Task: estimate the r2SCAN result for orthorhombic Ba4Mg2Cd2SbAs3F4 [Cmm2, No. 35].
Answer: volume 24 Å^3/atom

Task: estimate the r2SCAN+rVV10 result for orthorhombic Sc3ZrGaSi2Te [Cmcm, No. 63].
Answer: modulus of rigidity (G) 54 GPa and elastic modulus (E) 131 GPa

Task: estimate the band alignment in G0W0 (on r2SCAN's bands) result for a (0001)-oriented surface of trigonal SiC (silicon carbide) [P-3m1, No. 164].
Answer: IP (G0W0, most stable surface) 5.41 eV and G0W0 electron affinity 3.87 eV
Experiment gives SiC (4H, P63mc) an electron affinity of 3.1 eV ((0001) face). Experiment gives SiC (phase not stated) an ionisation energy of 6.46 eV (p-type; sum of electron affinity and band gap).

Q: What does r2SCAN+rVV10 give for orthorhombic Cs4RbTh10Ga24 [Pmm2, No. 25]?
A: The crystal density is 6.72 g/cm³, the signed distance to the hull of all other phases (positive above) is 33 meV/atom, the cohesive energy is 4.18 eV atom⁻¹ and the DOS at the Fermi level is 0.24 per eV per atom.